Calculated properties

Ti3S4 (P63/m) was studied in r2SCAN, where its NN Ti–S separation equals 2.41 Å. A dilute Cu impurity in D8m V<sub>5</sub>Si<sub>3</sub> was studied in r2SCAN (remark: it replaces Si; with a chemical potential of -1.19 eV for the replaced atom), where its dissolution energy from the elemental solute equals 0.49 eV. Within r²SCAN with HSE06 band edges, a N substitutional on O in LiCuCO<sub>3</sub> (P2<sub>1</sub>/c, monoclinic) (4e Wyckoff site, (x, y, z) = (0.14, -0.0, 0.32)) (remark: further charges may be stable) is found to have a (0/-) thermodynamic transition level above the valence band edge of 1.45 eV and a (0/-) thermodynamic transition level below the conduction band edge of 2.11 eV. Within r2SCAN, the (100) surface plane of NbRhP (Pnma, orthorhombic) (Nb-terminated, with Rh beneath) is found to have a surface energy σ of 2.2 J m⁻².